First-principles data

When a LaYIrGa(010) slab (space group Amm2) (8.3 Å slab) is calculated with HISS, the workfunction is 2.71 eV.
We ran r²SCAN on a neutral Sn vacancy defect (site 3 of 3) in InAuNiSn (space group P3m1) (36-atom simulation cell) and found that its D(E) averaged from about 0.4 eV below to about 0.4 eV above EF is 0.454 states/eV per atom.
When the (010) surface of NaSO2Br (space group P21/m) (5.5 Å film) is calculated with PBEsol, the avg. NN distance rNN is 1.894 Å, the extent of the slab's atomic coordinates along the surface normal is 4.014 Å and the shortest interatomic distance d_min is 1.468 Å.
We ran r²SCAN on Sn replacing Si (site 4 of 4) in Ti₃Mo₂Si₃ (space group Amm2) (x_Sn = 8.33%) and found that its cell parameter a is 5.053 Å, its cell length b is 12.73 Å, its unit cell dimension c is 7.475 Å, its mean distance between the dopant and its 11 nearest neighbours is 2.798 Å and its relative change in volume per atom is 2.004 %.
We ran LDA on Mg₂Ag₄Ga₂OF₁₃ (space group P1) (closely spaced impurity pair) and found that its calculated widest band gap in the vicinity of the Fermi level is 0.859 eV and its calculated electronic gap between occupied and empty levels is 0.111 eV.
When Co replacing Pd in PtPdNi₆ (space group P4/mmm) (on 1 of 4 sublattice sites) is calculated with r²SCAN, the D(E) averaged from about 0.4 eV below to about 0.4 eV above EF is 1.049 states/eV per atom, the spin polarization near the Fermi level is -70.93 %, the total magnetic moment per cell is 23.48 μB and the maximum site-projected spin moment is 2.003 μB.
When Ca₆SiGeN₆ (space group R3) is calculated with r²SCAN, the atomic volume is 15.8 Å3/atom.
When a thin (100)-oriented layer of BaPt₂Zn₄ (approximately 8 Å thick, indexed in the ordered unit cell, with Cd on the outermost Zn sites) is calculated with PBEsol, the avg. NN distance rNN is 2.617 Å, the vertical height h between the lowest and highest atoms is 8.581 Å and the dNN between a substituted site and the rest of the film is 2.668 Å.
When Ga₈Se₃S₅ (space group Cm) is calculated with BLYP+D3(BJ) (remark: doubtful: it includes the strain energy of another functional's geometry), the E_mix (ref. GaSe and GaS, both P6̄m2) is 6.879 meV atom⁻¹.
When a freestanding sheet of ZrSn₄S₁₀ (space group C2/m) (layer count 2) is calculated with LDA, the ionization potential (IP) is 6.68 eV.
We ran vdW-DF-C09 on a neutral As-on-Zn antisite in LaAuZnAs2 (space group P3m1) (45-atom cell) and found that its D(E) averaged from about 0.4 eV below to about 0.4 eV above EF is 0.186 states/eV per atom.
When a neutral Sr vacancy in Sr2RuGaN (space group P4/mmm) (30-atom cell) is calculated with rev-vdW-DF2, the D(E) averaged from about 0.4 eV below to about 0.4 eV above EF is 0.500 states/eV per atom.
We ran vdW-DF-cx on RhPt3 (space group R-3m) and found that its D(E) averaged from about 0.2 eV below to about 0.2 eV above EF is 1.837 states/eV per atom and its Fermi-surface average of vF is 3.569 10⁵ m/s.
We ran OFR2 on a neutral Y-on-In antisite defect (site 2 of 2) in LaYIn₆ (space group P6̄m2) (vs. pure elements, 24 atoms/cell) (remark: doubtful: it includes the strain energy of another functional's geometry) and found that its E_f is 0.04 eV.
When Pb replacing In in Mg₃Au₂In (space group Pmc2₁) (on 1 of 4 sublattice sites) is calculated with vdW-DF2, the D(E) averaged from about 0.4 eV below to about 0.4 eV above EF is 0.311 states/eV per atom.
We ran HSE06 on La₆GaSn₂ (space group P6̄2m) (remark: doubtful: it includes the strain energy of another functional's geometry) and found that its E_f is -0.64 eV/atom.